PBEsol predicts that TiTaW$_2$ (F$\bar{4}$3m) has a Debye temperature Θ$_D$ from the average sound velocity of 303.6 K.

vdW-DF predicts that LiCuGa$_2$Se$_4$ (I$\bar{4}$) has a Debye temperature Θ$_D$ from the average sound velocity of 232.5 K.

r2SCAN gives CsRb$_2$WO$_3$F$_3$ (R3) a Debye temperature Θ$_D$ from the average sound velocity of 206.9 K.

PBEsol predicts that SrCaMgP2 (Cmc21) has a Debye temperature Θ$_D$ from the average sound velocity of 376.2 K.